Calculated properties

At the RPBE on r2SCAN geometries level, Fe diffusion via vacancies in Ni$_2$Al$_3$ [P$\bar{3}$m1] (on Ni's site, paired with a vacancy of Ni, rich limits set by the pure elements or spontaneous vacancies, ignoring other compounds) (remark: the same calculation in r2SCAN missed its lab check; the whole cell distorts, so it may depend on the cell's size; diffusion in real samples may be far faster) shows an activation energy of diffusion with equilibrium vacancies, Ni-rich of 4.25 eV and an activation energy of diffusion with equilibrium vacancies, Al-rich of 2.77 eV.